Calculations on an In atom (bonded to 6 O at 2.13 to 2.24 Å) in amorphous In-Ga-Zn oxide (In:Ga:Zn = 5:1:6) (defect-free, quenched sample 6) with r²SCAN with semicore states (remark: such values missed their lab check, which had only other elements; a learned potential made the glass) yield a quadrupole coupling constant C_Q of ¹¹⁵In of 142 MHz.
With r2SCAN meta-GGA, we obtain for an In atom (bonded to 6 O; 3.79 Å from the defect) at an O vacancy holding one H (charge -1; as H on metal; the missing O was bonded to 3 Ga; nearest metals Ga at 1.8 Å, Ga at 1.8 Å, Ga at 2.0 Å, Ga at 3.3 Å and Ga at 3.6 Å) in amorphous indium-gallium oxide (1:5 In:Ga) (remark: such values missed their lab check, which had only other elements; a learned potential made the glass; metals trap two of the electrons, and in HSE06 such forms are almost never as stable as charge +1) a quadrupole coupling constant C_Q of ¹¹⁵In of 181 MHz and a η_Q of 0.77.
Calculations on an In atom (bonded to 5 O; 2.51 Å from the defect) at interstitial H (charge +1; as a hydroxyl; nearest metals Zn at 2.3 Å, Zn at 2.4 Å, In at 2.5 Å, In at 2.7 Å and Zn at 2.9 Å) in amorphous In-Zn oxide (In:Zn = 1:5) with LAK on r²SCAN geometries (remark: such values missed their lab check, which had only other elements; a learned potential made the glass) yield a quadrupole coupling constant C_Q of ¹¹⁵In of -176 MHz.
Calculations on an In atom (bonded to 5 O at 2.07 to 2.20 Å) in amorphous indium-zinc oxide (5:1 In:Zn) (quenched structure 4, no defects) with LAK on r²SCAN geometries (remark: such values missed their lab check, which had only other elements; a learned potential made the glass) yield a quadrupole coupling constant C_Q of ¹¹⁵In of -129 MHz.
With r2SCAN meta-GGA, we obtain for an In atom (bonded to 4 O; to 5 O without the defect; 2.46 Å from the defect) at an O vacancy with one H 2.2 Å away (charge -1; as H on metal; the missing O was bonded to 3 In and 1 Ga; the metals nearest to the vacant site are Ga at 1.6 Å, In at 2.2 Å, In at 2.5 Å, In at 2.5 Å and Ga at 3.4 Å) in In-Ga-Zn oxide (amorphous, 2:1:2 metal atomic ratio) (remark: such values missed their lab check, which had only other elements; a learned potential made the glass; it may ionize in a larger cell; metals trap two of the electrons, and in HSE06 such forms are almost never as stable as charge +1) a quadrupole coupling constant C_Q of ¹¹⁵In of -243 MHz and a η_Q of 0.65.
Calculations on an In atom (bonded to 5 O; to 6 O without the defect; 2.36 Å from the defect) at an O vacancy (charge 0; the missing O was bonded to 3 In and 1 Ga; nearest metals In at 1.9 Å, In at 2.1 Å, In at 2.4 Å, Ga at 2.4 Å and Ga at 3.7 Å) in In-Ga-Zn oxide (amorphous, 3:2:1 metal atomic ratio) with HSE06 on r²SCAN geometries (remark: such values missed their lab check, which had only other elements; a learned potential made the glass; it may ionize in a larger cell) yield a quadrupole coupling constant C_Q of ¹¹⁵In of 244 MHz.
Calculations on an In atom (bonded to 5 O at 2.02 to 2.25 Å) in In-Ga-Zn oxide (amorphous, 1:2:1 metal atomic ratio) (quenched structure 6, no defects) with LAK on r²SCAN geometries (remark: such values missed their lab check, which had only other elements; a learned potential made the glass) yield a quadrupole coupling constant C_Q of ¹¹⁵In of -232 MHz.
Calculations on an In atom (bonded to 5 O at 2.02 to 2.21 Å) in amorphous indium-zinc oxide (2:1 In:Zn) (quenched structure 6, no defects) with r²SCAN with semicore states (remark: such values missed their lab check, which had only other elements; a learned potential made the glass) yield a quadrupole coupling constant C_Q of ¹¹⁵In of 194 MHz.
Calculations on an In atom (bonded to 6 O; 3.57 Å from the defect) at an O vacancy (charge 0; the missing O was bonded to 1 In and 2 Ga; nearest metals In at 1.4 Å, Ga at 1.8 Å, Ga at 2.3 Å, In at 3.5 Å and In at 3.5 Å) in In-Ga-Zn oxide (amorphous, 3:1:1 metal atomic ratio) with LAK on r²SCAN geometries (remark: such values missed their lab check, which had only other elements; a learned potential made the glass; it may ionize in a larger cell) yield a quadrupole coupling constant C_Q of ¹¹⁵In of 168 MHz.
With LAK on r²SCAN geometries, we obtain for an In atom (bonded to 5 O; 3.32 Å from the defect) at interstitial H (charge -1; as H on metal; nearest metals Ga at 1.6 Å, In at 2.9 Å, In at 3.1 Å, Zn at 3.2 Å and In at 3.3 Å) in amorphous In-Ga-Zn oxide (In:Ga:Zn = 10:1:1) (remark: such values missed their lab check, which had only other elements; a learned potential made the glass; the structure isn't a minimum in HSE06; usually not the lowest form at this charge) a quadrupole coupling constant C_Q of ¹¹⁵In of 298 MHz.
With LAK on r²SCAN geometries, we obtain for an In atom (bonded to 6 O at 2.06 to 2.52 Å) in In-Ga-Zn oxide (amorphous, 1:4:1 metal atomic ratio) (quenched structure 4, no defects) (remark: such values missed their lab check, which had only other elements; a learned potential made the glass) a quadrupole coupling constant C_Q of ¹¹⁵In of -163 MHz.
With r2SCAN meta-GGA, we obtain for an In atom (bonded to 6 O; 2.85 Å from the defect) at interstitial H (charge -1; as a hydroxyl; nearest metals In at 2.5 Å, In at 2.7 Å, In at 2.8 Å, In at 2.9 Å and In at 2.9 Å) in In2O3 in the amorphous state (remark: such values missed their lab check, which had only other elements; a learned potential made the glass; it may ionize in a larger cell; metals trap two of the electrons, and in HSE06 such forms are almost never as stable as charge +1; includes a lasting rearrangement of the glass; the sign means little, as η is near 1) a quadrupole coupling constant C_Q of ¹¹⁵In of 89 MHz and a η_Q of 0.97.